{"formula": "clean Ta(110)", "case": "surface Ta atom (bonded to H and 10 Ta, and to Si of the adsorbate; 0.1 Å above the adsorbate-free surface's top heavy atom; Ta-Ta 2.85 to 3.37 Å, Ta-adsorbate Si 2.93 Å; one of 2 alike) beside reacted Si2H6 (split into H2Si2 (on Ta) and 4 × H (on Ta)), 0.81 nm⁻² coverage", "xc": "r2SCAN ΔSCF on r2SCAN+rVV10 geometries", "remark": "its lab check passed, but had no case like this; other products may be lower", "EB(Ta 4f7/2) (EF = 0, calibrated to one experimental line) [eV]": 22.16, "Ta 4f7/2 core-level shift with respect to the substrate line [eV]": 0.59, "initial-state component of the Ta 4f7/2 binding energy shift with respect to the substrate line [eV]": 0.68, "final-state relaxation term in BE(Ta 4f7/2) − BE(substrate Ta 4f7/2) [eV]": -0.09}
{"formula": "clean c-TaN(100) with a distorted structure", "case": "surface Ta atom (bonded to 5 N, and to F of the adsorbate; 0.7 Å below the adsorbate-free surface's top heavy atom) beside intact adsorbed hexafluorobutadiene, 0.65 nm⁻² coverage", "xc": "r2SCAN ΔSCF on r2SCAN+rVV10 geometries", "remark": "its lab check passed, but had no case like this; the thin slab distorts; the surface is metastable, as it has a lower form; the slab is probably too thin, so it may be 0.4 eV off; its calibration, in a metal, may not carry over; at best metastable, as a reacted form is lower", "EB(Ta 4f7/2) (EF = 0, calibrated to one experimental line) [eV]": 24.07}